r2SCAN predicts that Al$_2$Ir(10-10) (P-62m) (thickness t = 6.1 Å) has a surface energy γ of 1.9 J m-2.
rev-vdW-DF2 predicts that the (110) surface of MoMnFeAl (F-43m) (4.1 Å film) (remark: doubtful: it includes the strain energy of another functional's geometry) has a surface energy γ of 2.7 J m-2.
HSE06 gives IrPTe(010) (Pmn2$_1$) (thickness t = 14.7 Å) (remark: doubtful) an electron work function of 4.9 eV.
WC gives a neutral O interstitial in Y2In5Sn (Pbam) (32-atom cell) a N(E) within ~0.4 eV of E$_F$ of 0.439 states/eV per atom.
r2SCAN gives Ag$_2$Au$_3$In$_2$(100) (C2/m) (thickness t = 9.2 Å) a N(E) within ~0.2 eV of E$_F$ of 0.308 states/eV per atom.
rMS-RPBEl predicts that the (110) surface of LiMgPtSb (F-43m) (6.9 Å film) has an electron work function of 2.3 eV.
r2SCAN gives Ca$_2$Cl$_2$CuO$_2$(100) (I4/mmm) (thickness t = 5.7 Å) a mean distance to the closest neighbouring atom of 2.301 Å, a slab thickness between the outermost nuclei of 4.007 Å and a separation of the closest pair of atoms of 1.893 Å.
HSE06 gives Hg$_2$STe$_2$Zn (I-4m2) a computed largest spacing between adjacent energy levels near the Fermi level of 0.539 eV and a computed occupied-unoccupied gap of 0.539 eV.